Computed values

Calculations on the point defect Pd_Hf in monoclinic HfO₂ (μ_tot(q = +1) = 1 μB, μ_tot(q = 0) = 0 μB) with HISS (remark: the host also self-traps holes; such barriers missed their lab check, and real ones can be far lower) yield a hole capture barrier E_b (classical, CCD, initial charge state q = 0) of 0.00 eV and a Marcus hole-capture barrier, q = 0 of 0.00 eV.
Calculations on the point defect Auᵢ in α-Al₂O₃ in #167 (μ_tot(q = +2) = 1 μB, μ_tot(q = +1) = 0 μB) with HISS (remark: the same atoms are lower as another defect; it has rearranged away from the named sites; from an extrapolated curve; such barriers missed their lab check, and real ones can be far lower) yield a hole capture barrier E_b (classical, CCD, initial charge state q = +1) of 1.29 eV.